PBE gives the (11-20) surface of MgCd2Te3 [P3m1] (7.0 Å film) a conduction band minimum below the vacuum level of 3.69 eV. PBE+D3(BJ) gives an ultrathin sheet of As1 Ca1 Te3 [R3̄, #148] (1-layer slab) a conduction band minimum below the vacuum level of 4.70 eV. HSE06@PBE gives an α-quartz germanium dioxide(0001) slab (film 7.6 angstroms in thickness) a conduction band minimum below the vacuum level of 5.20 eV. vdW-DF-cx predicts that a sheet of SnGeBi4Te8 [C2/m] (2 layers) has a conduction band minimum below the vacuum level of 4.42 eV. r2SCAN predicts that the (11-20) surface of Zn2SSe [R3m] (7.9 Å film) has a conduction band minimum below the vacuum level of 3.58 eV. PBE gives an Al1 O4 Sc1 Zn1(112̄0) slab [R3m, #160] (film 4.9 angstroms in thickness) a conduction band minimum below the vacuum level of 3.37 eV. revPBE+D3(BJ) gives an ultrathin sheet of Ag1 Cu1 I2 [P2₁/m, #11] (2 layers thick) a conduction band minimum below the vacuum level of 3.21 eV. HSE06@PBE predicts that an ultrathin sheet of I1 In1 Te1 [P2₁/c, #14] (2 layers thick) has a conduction band minimum below the vacuum level of 3.96 eV. LDA predicts that an ultrathin sheet of S4 Sn1 Zr1 [P2/m, #10] (1-layer slab) has a conduction band minimum below the vacuum level of 6.59 eV. rev-vdW-DF2 gives an ultrathin sheet of rucklidgeite (PbBi₂Te₄) (2 layers thick) a conduction band minimum below the vacuum level of 4.60 eV. PBEsol predicts that the (100) surface of GeSiN2O [P21] (14.4 Å film) has a conduction band minimum below the vacuum level of 3.90 eV. HSE06 predicts that an ultrathin sheet of Bi1 In1 Se2 Te1 [R3m, #160] (2 layers thick) (remark: doubtful) has a conduction band minimum below the vacuum level of 4.90 eV. LDA gives the (101) surface of tetragonal InTe [I4/mcm] (11.1 Å film) a conduction band minimum below the vacuum level of 4.36 eV. PBEsol gives an Al1 In2 P3(112̄0) slab [P3m1, #156] (film 4.1 angstroms in thickness) a conduction band minimum below the vacuum level of 3.74 eV. PBEsol gives an Al1 Ga2 P3(100) slab [I4̄m2, #119] (film 3.9 angstroms in thickness) a conduction band minimum below the vacuum level of 3.80 eV. LDA predicts that a sheet of GeBi2Te4 [R-3m] (1 layer) has a conduction band minimum below the vacuum level of 4.30 eV.